formula & space group & theory & calculated minimum direct energy gap [eV] \\
\hline
NS$_{2}$O & P$\bar{1}$, #2 & HSE06+D3(BJ) & 3.377 \\
LiGeP & P3m1 & HSE06 hybrid DFT & 2.358 \\